Al4AsP3 (P-4m2) by DFT (PBEsol) -> theoretical density 2.719 g/cm³, mean nearest-neighbour (NN) spacing 2.384 Å, unit-cell edge length a 3.906 Å, lattice constant c 11.04 Å, mean P-site bond distance (CN = 4) 2.377 Å
AlIn2PSb2 (I-4m2) by DFT (PBEsol) -> theoretical density 4.969 g/cm³, mean nearest-neighbour (NN) spacing 2.628 Å, unit-cell edge length a 4.371 Å, lattice constant c 18.58 Å, mean In-site bond distance (CN = 4) 2.690 Å
Au2CuIn (P-6m2) by r2SCAN meta-GGA -> theoretical density 13.54 g/cm³, mean nearest-neighbour (NN) spacing 2.743 Å, unit-cell edge length a 3.015 Å, lattice constant c 8.914 Å, mean Au-site bond distance (CN = 12) 2.923 Å
RuRh (P4/mmm) by r2SCAN meta-GGA (remark: doubtful) -> theoretical density 12.40 g/cm³
Pd2Nb (Immm) by DFT (PBEsol) -> theoretical density 11.11 g/cm³, mean nearest-neighbour (NN) spacing 2.776 Å, unit-cell edge length a 2.799 Å, b 3.916 Å, lattice constant c 8.340 Å, mean Nb-site bond distance (CN = 12) 2.782 Å
Na (elemental sodium) (Im-3m), (110)-plane biaxial strain: -0.5% by DFT (PBEsol) -> theoretical density 1.056 g/cm³, strain perpendicular to the (110) plane 0.580 % [lab value: unstrained Na (Im-3m): density = 0.967 g/cm³ (298 K, from structural data)]
Al2HgC2 (P-3m1) by r2SCAN meta-GGA -> theoretical density 7.014 g/cm³, mean nearest-neighbour (NN) spacing 2.164 Å, unit-cell edge length a 3.430 Å, lattice constant c 6.473 Å, mean Hg-site bond distance (CN = 12) 2.918 Å
AlB2-type lutetium diboride (P6/mmm) by DFT (PBEsol) -> theoretical density 10.02 g/cm³, mean nearest-neighbour (NN) spacing 2.103 Å, unit-cell edge length a 3.213 Å, lattice constant c 3.646 Å, mean Lu-site bond distance (CN = 12) 2.601 Å [lab value: density = 9.76 g/cm³ (hexagonal), a = 3.246, c = 3.704 Å (hexagonal)]
InCuAu (F-43m) by r2SCAN meta-GGA -> theoretical density 10.38 g/cm³, mean nearest-neighbour (NN) spacing 2.691 Å, unit-cell edge length a 6.216 Å, mean Cu-site bond distance (CN = 4) 2.691 Å
ZnHgP (F-43m) by r2SCAN meta-GGA -> theoretical density 7.963 g/cm³, mean nearest-neighbour (NN) spacing 2.719 Å, unit-cell edge length a 6.280 Å, mean Hg-site bond distance (CN = 4) 2.719 Å
zinc-blende CdTe (F-43m), -0.5% biaxial strain in the (001) plane by DFT (PBEsol) -> theoretical density 5.820 g/cm³, mean nearest-neighbour (NN) spacing 2.812 Å, distance from cadmium to the closest atom in its first coordination shell 2.812 Å, distance from cadmium to the furthest atom in its first coordination sphere 2.812 Å, strain perpendicular to the (001) plane 0.678 % [lab value: unstrained CdTe (cubic, F-43m): density = 5.87 g/cm³ (300 K)]
NbW2CN2 (P3m1) by DFT (PBEsol) -> theoretical density 13.37 g/cm³, mean nearest-neighbour (NN) spacing 2.170 Å, unit-cell edge length a 2.899 Å, lattice constant c 8.542 Å, mean W-site bond distance (CN = 6) 2.170 Å